Simulation summary

Within r²SCAN+U, O6Se2V (space group P4cc) is found to have an energy above hull of 15 meV/atom and a density of 4.07 g/cm³.

Within r²SCAN+U, AcCs2O12Pu3 (space group C2/m) is found to have a formation energy of -2.71 eV/atom.

Tl3Mg2SbS6 (space group C2/m) was studied in r2SCAN, where its hole mass (normal to the ab plane) equals 0.10 m_e, its hole mass (along a) equals 1.2 m_e and its hole mass (along b) equals 1.7 m_e.

Within r²SCAN+rVV10, C10H16N2S2 (space group C2/c) is found to have an electron effective mass of 4.00 m_e.

Within r2SCAN, Cr2Si2Y (space group I4/mmm) is found to have a field gradient Vzz (Si) of 1.90 ×10²¹ V/m² and a field gradient's asymmetry (Si) of 0.00.

AlIn3La2Zn4 (space group P-4m2) was studied in r2SCAN, where its unscreened plasma energy of free electrons equals 4.57 eV, its least unscreened plasma energy over polarisations equals 3.97 eV, its lowest plasmon equals 12.35 eV, its plasmonic quality −ε1/ε2 at 633 nm equals 0.07, its sunlight absorbed by an opaque piece equals 41 % and its daylight through a 10 nm film equals 20 %.

Within r²SCAN+rVV10, C26H38Cl2N2O4Ru2 (space group P-1) is found to have an electron effective mass of 6.10 m_e.

Within r²SCAN+U, 2H-silver nickelate (space group P63/mmc) is found to have a log moment slope with log volume of 1.12 and a hydrostatic bulk modulus of 148 GPa.

Within r2SCAN, La2YAg2 (space group P4/mbm) is found to have an electrons per atom (filled shells, Ag 4d) of 9.7 and a band centre from the Fermi level (filled shells, Ag 4d) of -5.24 eV.

C3H10Br3NSn (space group P21) was studied in r²SCAN+rVV10, where its electrons per atom (filled shells, Sn 5p) equals 1.3, its band centre from the valence band top (filled shells, Sn 5p) equals -2.55 eV, its electrons per atom (filled shells, C 2p) equals 3.1, its band centre from the valence band top (filled shells, C 2p) equals -5.71 eV, its electrons per atom (filled shells, Br 4p) equals 5.5 and its band centre from the valence band top (filled shells, Br 4p) equals -1.98 eV.

Within r²SCAN+rVV10, C10H14F6N2O4V2 (space group P-1) is found to have a field gradient Vzz (N) of 1.99 ×10²¹ V/m², a field gradient's asymmetry (N) of 0.77, a quadrupole coupling size (N) of 0.984 MHz, a highest NQR line (N) of 0.929 MHz, a field gradient Vzz (V) of 3.92 ×10²¹ V/m² and a field gradient's asymmetry (V) of 0.37.

AuSbTe2 (space group R-3m) was studied in r²SCAN+rVV10, where its unscreened plasma energy of free electrons equals 6.58 eV, its least unscreened plasma energy over polarisations equals 6.49 eV, its lowest plasmon equals 16.10 eV, its plasmonic quality −ε1/ε2 at 633 nm equals 1.1, its sunlight absorbed by an opaque piece equals 21 % and its daylight through a 10 nm film equals 11 %.

Within r2SCAN, LuScO2 (space group R-3m) is found to have a mean Bader basin volume (Lu) of 12.2 Å³, a mean Bader basin volume (Sc) of 21.9 Å³ and a mean Bader basin volume (O) of 14.7 Å³.

Within r2SCAN, Ga2Rh2Sr (space group I4/mmm) is found to have a states at the Fermi level per eV per atom of its element (Sr 4d) of 0.24, a states at the Fermi level per eV per atom of its element (Rh 4d) of 0.18, a states at the Fermi level per eV per atom of its element (Ga 4s) of 0.045 and a states at the Fermi level per eV per atom of its element (Ga 4p) of 0.25.

CPS2Y4 (space group P2/m) was studied in r2SCAN, where its mean Bader charge (Y) equals 1.84 e, its mean Bader charge (C) equals -2.32 e, its mean Bader charge (P) equals -1.96 e and its mean Bader charge (S) equals -1.53 e.

ordered MnTe0.5Se1.5 (space group P-3m1) was studied in r²SCAN+rVV10, where its states at the Fermi level per eV per atom of its element (Mn 3d) equals 0.22, its states at the Fermi level per eV per atom of its element (Te 5s) equals 0.014, its states at the Fermi level per eV per atom of its element (Te 5p) equals 0.52 and its states at the Fermi level per eV per atom of its element (Se 4p) equals 0.36.

Within r2SCAN, La2RhSi3 (space group Fmmm) is found to have a volume of 21.7 Å³/atom.

Within r2SCAN, Ag3AlPd12 (space group P4/mmm) is found to have a reflectance (450 nm) of 60 %, a reflectance (550 nm) of 63 %, a reflectance (633 nm) of 66 % and a reflectance (650 nm) of 67 %.

P2S8Zn3 (space group P-3m1) was studied in HSE06, where its theoretical band gap equals 2.95 eV. In experiments on P2S8Zn3 (cubic), the band gap is 3.3 eV.

Within r2SCAN, AlGaNiRh (space group Pmmm) is found to have a permittivity at 633 nm (ε1) of -0.47 and a permittivity at 633 nm (ε2) of 12.

Ba2Mg6Ge3 (space group P-62m) was studied in r2SCAN, where its bulk modulus equals 42 GPa.

Within r2SCAN, Fe3GeHf2 (space group R-3m) is found to have a bulk modulus of 157 GPa.

Sn2SrZn2 (space group P4/nmm) was studied in r2SCAN, where its states at Fermi level with spin-orbit coupling equals 0.22 per eV per atom.

LaN2 (space group C2/c) was studied in r2SCAN, where its interband ε2 (3 eV) equals 7.8 and its interband ε2 (5 eV) equals 4.1.

FeCuZn2 (space group R-3m) was studied in r2SCAN, where its width of hyperbolic range equals 0.00 eV and its mean interband ε2 from 800 to 2500 nm equals 55.

Within r2SCAN, Ca2GaPt3 (space group R-3m) is found to have a permittivity at 633 nm (ε1) of -9.0 and a permittivity at 633 nm (ε2) of 20.

SrB5O7F3 (space group Cmc21) was studied in HSE06, where its theoretical band gap equals 8.62 eV.

CoIMgO6 (space group P312) was studied in r2SCAN, where its theoretical band gap equals 2.13 eV.

C4Ti3V (space group I4/mmm) was studied in r2SCAN, where its permittivity at 633 nm (ε1) equals 13 and its permittivity at 633 nm (ε2) equals 19.

Within r2SCAN, Ca4Au3Ge (space group I4/mmm) is found to have a mean Bader basin volume (Ca) of 13.8 Å³, a mean Bader basin volume (Au) of 33.2 Å³ and a mean Bader basin volume (Ge) of 33.6 Å³.

C14H13IN2PdS (space group P-1) was studied in r²SCAN+rVV10 shifted to the HSE06 gap, where its refractive index at long wavelengths equals 2.09, its electronic permittivity equals 4.37, its refractive index at 589 nm equals 2.41, its birefringence at long wavelengths equals 0.736, its birefringence at 589 nm equals 1.231 and its onset of direct absorption at 1 per μm equals 2.31 eV.

In3Nb3Rh2 (space group P-62m) was studied in r2SCAN, where its reflectance (450 nm) equals 51 %, its reflectance (550 nm) equals 55 %, its reflectance (633 nm) equals 57 % and its reflectance (650 nm) equals 58 %.